Simulation summary

Calculations on cubic perovskite TlNiF3 (Pm-3m, #221) with PBEsol (remark: not the ground state) yield a formation energy from the elements of -1.64 eV per atom.

With PBEsol, we obtain for triclinic ordered RuPSe0.5S0.5 (P-1, #2) (P-1 ordering, 36% unlike pairs) a formation energy from the elements of -0.60 eV per atom.

With HSE06, we obtain for orthorhombic ScBi2Sb (Cmc2_1, #36) a formation energy from the elements of -0.35 eV per atom.

Calculations on tetragonal YHfCoGe2 (I-4m2, #119) with PBEsol yield a formation energy from the elements of -0.61 eV per atom.

Calculations on tetragonal AgCdPS4 (I-4, #82) with r2SCAN yield a formation energy from the elements of -0.45 eV per atom.

Calculations on triclinic AuCu2GaS4 (P1, #1) with PET-OMAD-S (machine-learned potential) yield a formation energy from the elements of -0.32 eV per atom.

Calculations on tetragonal Sr3Ga2O6 (I4/mmm, #139) with r2SCAN yield a formation energy from the elements of -2.68 eV per atom.

Calculations on tetragonal CaCuCl4 (I4/mcm, #140) with optPBE-vdW yield a formation energy from the elements of -1.64 eV per atom.

Calculations on rhombohedral Ru2Rh2Co (R3m, #160) with r2SCAN (remark: doubtful: it includes the strain energy of another functional's geometry) yield a formation energy from the elements of 0.09 eV per atom.

With PBEsol, we obtain for CaAlNO (Pca21) a formation energy from the elements of -2.17 eV per atom.

Calculations on orthorhombic NiSiP2 (Ima2, #46) with r2SCAN yield a formation energy from the elements of -0.28 eV per atom.

Calculations on La8Cu2Ag (C2/m) with r2SCAN yield a formation energy from the elements of -0.11 eV per atom.

With optPBE-vdW, we obtain for MnPb2 (I4/mcm) (remark: not the ground state; doubtful: it includes the strain energy of another functional's geometry) a formation energy from the elements of 0.29 eV per atom.

Calculations on monoclinic Y4H11F (Cm, #8) with AM05 (remark: doubtful: it includes the strain energy of another functional's geometry) yield a formation energy from the elements of -0.87 eV per atom.

Calculations on orthorhombic Al2GaPAs2 (Imm2, #44) with MACE-MPA-0 (machine-learned potential) yield a formation energy from the elements of -0.48 eV per atom.

With vdW-DF-cx, we obtain for Mn2Fe3Ni5 (P4/mmm) (remark: doubtful: it includes the strain energy of another functional's geometry) a formation energy from the elements of -0.01 eV per atom.